Computed values

Calculations on an O vacancy with an extra NH near the interface between amorphous InGaZnO4 and its amorphous SiO2 overlayer (structural model 2) (at a depth of 3.2 Å in amorphous InGaZnO4 from interface 1) with r2SCAN (remark: one site in one model; the glass itself may hold the carrier; the passivant doesn't stay bonded at the defect; includes a wider rearrangement of the stack; the same calculation in HSE06 missed its lab check) yield an E(+2/0) − EV, with EV of amorphous InGaZnO4 of 0.04 eV.
Calculations on the reaction AcOH(g) + e⁻ → OAc⁺(g, rearranged) + H⁻(g) + e⁻ (parent molecule: acetic acid) with CCSD(T)//ωB97X-D3(BJ) (remark: not checked against measurements) yield a thermochemical onset at 0 K of 11.59 eV.
With r²SCAN-D4//ωB97X-D3(BJ), we obtain for the bimolecular gas-phase abstraction step SiCl3 + MoO2Br2 → SiBrCl3 + MoO2Br (remark: the same calculation in ωB97M-V missed its lab check on activation energies) a ΔH‡ (298 K, doublet path, vs. separated reactants) of -2.9 kJ mol⁻¹.
Calculations on the molecular O2 interstitial defect in a-InGaZnO4 (site by a void, relaxed structure for q = 0: triplet O2, zero metal coordination on each O) with HSE06 (relaxed in HSE06) (remark: a learned potential made the glass; not checked against measurements, and a related check on crystals missed; one site in one model) yield a (-2/0) defect level below the bottom of the conduction band of 0.62 eV, a (-1/0) defect level below the bottom of the conduction band of 1.08 eV and a (-2/-1) defect level below the bottom of the conduction band of 0.16 eV.
Calculations on a free-standing (101) slab of monoclinic (P21/c) Hf0.5Zr0.5O2 with 12 cation layers (clean surfaces, Hf and Zr occupying alternate lattice planes) with r²SCAN+rVV10 (remark: the same calculation in HSE06 missed its lab check; the k-mesh can miss a band edge) yield an ionisation energy I from bulk Ev (mean of top and bottom faces) of 6.20 eV.
With transition-state theory on rev-vdW-DF2//r²SCAN+rVV10, we obtain for the reaction O-H* + O-GaMe2* → (O)2GaMe* + CH4 (later ligand exchange; following O-H* + GaMe3 → O-GaMe2* + CH4; the grafted Ga is bonded to one O and one OH of the surface) on OH-terminated α-Al2O3(0001) with a bridging-OH coverage of 15.3 per nm² (1.37 nm² simulation cell) (remark: r2SCAN+rVV10 missed its lab check on barriers) a log10 k (k in s⁻¹) at 100 °C of -1.9, a log10 k (k in s⁻¹) at 200 °C of 1.3, a log10 k (k in s⁻¹) at 300 °C of 3.4 and a log10 k (k in s⁻¹) at 400 °C of 4.9.
Calculations on a Zn atom (bonded to 4 O; 2.29 Å from the defect) at interstitial H (charge -1; as a hydroxyl; nearest metals Zn at 2.3 Å, Zn at 2.4 Å, Zn at 2.8 Å, Zn at 2.8 Å and In at 2.8 Å) in amorphous In-Ga-Zn-O (In:Ga:Zn = 5:1:6) with HSE06 on r²SCAN geometries (remark: such values missed their lab check; a learned potential made the glass; it may ionize in a larger cell; metals trap two of the electrons, and in HSE06 such forms are almost never as stable as charge +1; includes a lasting rearrangement of the glass) yield a zinc-67 quadrupolar coupling C_Q of 31.5 MHz.
With optB88-vdW//r²SCAN+rVV10, we obtain for the reaction Si-H* + HfCl4 → Si-Cl* + HfHCl3 on α-cristobalite SiO2(101) slab with 4.9 Si-H terminations per nm² of surface (1.63 nm² periodic slab model) (remark: not checked against measurements) an energy of the adsorbed products relative to the separated reactants of 0.52 eV, a ΔEr for non-interacting reactants going to non-interacting products of 1.07 eV and a product desorption energy of 0.55 eV.
Calculations on a C atom (in C4H10AlO; bonded to H, O and 2 C) of reacted AlMe2(OiPr) (split into C4H10AlO (on Ir and O) and CH3 (on O)) on Ir(111), with a quarter layer of O in fcc hollows (2×2) (coverage 0.98 per nm²) with r²SCAN on r²SCAN+rVV10 geometries (remark: other products may be lower) yield a ground-state QTAIM charge of C of 0.52 e, a Bader charge on C in the core-hole state, including the charge of the hole of -0.57 e and a core-hole-induced increase in the adsorbate's Bader electron count (overestimates CT) of 0.43.
With ωB97M-V/SMD//B3LYP-D4 with 12 explicit outer waters, we obtain for aqueous [Si(C7H4O3)(OH)3]⁻ (trigonal bipyramidal, singlet, ligand bound by 1 carboxyl O and 1 phenolic O; ligand, in any protonation state: salicylate) a net intrinsic atomic orbital charge of the outer-sphere water molecules of -0.21 e.
With ωB97X-D3(BJ), we obtain for gaseous TaF4(NHtBu)⁺ (doublet, cation of: (tert-butylamido)tetrafluorotantalum) (remark: the ion is at best metastable) a net Hirshfeld charge on the Ta atom of 1.06 e, a minimum Hirshfeld charge on a single F atom of -0.18 e, a most positive Hirshfeld charge on a single F atom of -0.13 e, a Hirshfeld charge on the tert-butylamido ligand of 0.57 e, a spin population (Hirshfeld) of the tantalum atom of 0.01 and a minimum Hirshfeld spin population on any F atom of 0.00.
Calculations on MoCl5 adsorbed on a full inhibitor layer of 3-hexyne (bound by hexyne + H* → C6H11*; 2.7 per nm²) on a-MoO3 surface (4.1 OH nm⁻²) representing the native oxide of molybdenum (1.46 nm² surface unit cell, gas-phase pressure of 10 Pa) with transition-state theory on r²SCAN+rVV10 (remark: not checked against measurements; one patch of a glass that a learned potential made; with estimated vibrations) yield a log10 of the equilibrium fractional coverage by the intact molecule at 400 °C, ignoring reactions of -8.4.
Calculations on an O atom (bonded to 1 Si at 1.65 Å and 2 Al at 1.84 to 1.94 Å; 0.7 Å into the amorphous SiO2 from the SiO2/Al2O3 interface nearest the channel's upper face) in a stack of Al2O3/SiO2/Si(001) with HSE06 (remark: one small model of the interface) yield a ground-state intrinsic atomic orbital charge q_IAO of O of -0.89 e.
Calculations on the etch step (*Ge)(*GeH)(*Si)Si(OH) + HBr(g) → (*Ge)(*GeH)(*Si)SiBr + H2O(g) (HBr replacing OH) on dimer-reconstructed (100) face of Si0.5Ge0.5 with OH bound to each dimer's silicon atom and H to its germanium partner, alternating sides along the row (target Si bound before the step to O at 1.66 Å, another Si at 2.36 Å and two Ge neighbours at 2.40 and 2.47 Å, 1.66 Å bond severed, in-plane cell area 1.22 nm²) with rev-vdW-DF2//r²SCAN+rVV10 (remark: r2SCAN+rVV10 missed its lab check on barriers; one random arrangement of the alloy) yield an E_act (adsorbed reactants → TS) of 0.57 eV, a barrier height relative to the separated reactants of 0.10 eV and a ΔE‡_rev (adsorbed products → TS) of 0.82 eV.
Calculations on an O vacancy near the interface of amorphous ZrO2 on amorphous Al2O3 (5.7 Å into the amorphous ZrO2 from interface 1, at a site bonded to 3 Zr) with HSE06 (remark: one site in one model; shallow levels aren't counted; a lower structure may be missing) yield an energetically favored charge state with the Fermi level at the top of the valence band of amorphous ZrO2 of 2 e and a stable charge state with the Fermi level at the conduction band minimum of a-ZrO2 of 0.00 e.
Calculations on purple plague in Fm-3m (C1 (fluorite) crystal structure) with r2SCAN yield a Bader charge of Au (on the site beside 8 Al) of -3.64 e and a Bader charge of Al (on the site beside 4 Au and 6 Al) of 1.82 e.
Calculations on electron-impact dissociative attachment of RuFCl2 gas forming RuCl2 and F⁻ with PBE0-D3(BJ)//ωB97X-D3(BJ) (remark: not checked against measurements) yield a thermochemical onset at 0 K of 0.05 eV.
Calculations on the reaction [C5H14NSi]* + Hf(NMe2)4 → NMe2* + [C5H14NSi]Hf(NMe2)3* (Hf(NMe2)4 = tetrakis(dimethylamido)hafnium) at a full inhibitor layer of (dimethylamino)trimethylsilane (bound by SiMe3(NMe2) → SiC5H14N* + ½ H2; 2.0 per nm²) on pristine Mo(110) (1.54 nm² surface unit cell, gas-phase pressure of 10 Pa) with transition-state theory on optB88-vdW//r²SCAN+rVV10 (remark: not checked against measurements; with estimated vibrations) yield a log10 of the site-normalized net reaction rate in s⁻¹ at 150 °C, with competing channels neglected of -26.9, a log10 of the site-normalized net reaction rate in s⁻¹ at 250 °C, with competing channels neglected of -23.0 and a log10 of the site-normalized net reaction rate in s⁻¹ at 350 °C, with competing channels neglected of -20.2.
Calculations on Pb/1H-WSe2 monolayer with one upper-face Se monovacancy (one Pb atom, no substrate) (adsorbed state for incidence from below) with r²SCAN+rVV10 (remark: this method missed its lab check) yield a height above the mid-plane of the sheet of -4.50 Å.
With r²SCAN+rVV10 with PBEsol's Born charges and ε∞, we obtain for anatase-phase TiO2 in which 2 Ga and 1 Mo replace Ti atoms in a cell of 16 formula units (stress-free P-4m2 cell, most stable atomic arrangement found, axes from the ideal anatase lattice (a ≤ b), evaluated for a single domain at 0 K with strain clamped) (remark: this method missed its lab check) a b-axis large-signal dielectric constant κ for a ±1 MV/cm field swing of 47.3, a P_ind along b at 1 MV/cm of 4.10 μC/cm2 and a stored energy density ∫E dP from 0 to 1 MV/cm along b of 2.05 J/cm³.
Calculations on Co at the (11-21)[1-100] symmetric tilt grain boundary in hcp Ru (substituting for Ru, 2.39 solute atoms per nm²) with PBEsol (remark: the functionals differ on the solute's moment) yield a μ(Co solute) of 0.81 μ_B.
Calculations on Ca⁺ production in the gas phase through e⁻ + CaO → Ca⁺ + O + 2e⁻ with ωB97M-V//ωB97X-D3(BJ) (remark: not checked against measurements) yield a thermochemical onset at 0 K of 10.01 eV.
Calculations on gaseous Al(SiCl3)Cl2⁺ (doublet, rearranged, cation of: dichloro(trichlorosilyl)aluminium) with ωB97X-D3(BJ) yield an internuclear separation R(Al–Si) of 3.489 Å and a shortest Al–Cl distance of 2.021 Å.
Calculations on the gas-phase reaction Ti(MeCp)(OiPr)3 → Ti(MeCp)(OH)(OiPr)2 + propene with r²SCAN-D4//PBE0-D3(BJ) (remark: not checked against measurements) yield a ΔH_rxn at 298 K of 77.4 kJ mol⁻¹.